Computed values

When MnTiSe4 [#12] is calculated with r²SCAN+rVV10, the G is 19.6 GPa, the E-modulus is 49.4 GPa, the Poisson ratio is 0.26, the D_calc is 5.37 g/cc, the bulk modulus B is 27.3 GPa and the universal anisotropy factor A_U is 3.3.
When BiSb4S8 [#216] is calculated with r²SCAN+rVV10, the real dielectric function ε_1(633 nm) is 15 and the imaginary relative permittivity (2nk) at 633 nm is 4.4.
When BaAgSbSe3 [#11] is calculated with r²SCAN+rVV10, the VB1–VB2 splitting is 0.09 eV.
When Zr8C3O2 [#12] is calculated with DFT (r2SCAN), the single-crystal elastic constant C11 is 296 GPa, the single-crystal elastic constant C12 is 96.8 GPa, the single-crystal elastic constant C13 is 99.4 GPa, the single-crystal elastic constant C22 is 302 GPa, the single-crystal elastic constant C23 is 113 GPa and the single-crystal elastic constant C33 is 315 GPa.